Computed values

We ran r²SCAN on HSE06 geometries on a defect pair of a phosphorus substitutional on nitrogen and a phosphorus substitutional on nitrogen in gallium(III) nitride (GaN) (charge +1, spin 1/2, about Cs symmetry, nucleus: Ga with 3 N at 1.92 to 1.93 Å and 1 P at 2.23 Å, 2.23 Å from the atom with the most spin, mean of 2 alike) (remark: this charge is never the stable one) and found that its quadrupole coupling eQVzz/h of ⁶⁹Ga is 8.60 MHz and its net spin on the atom (in its Voronoi cell) is 0.000 electrons.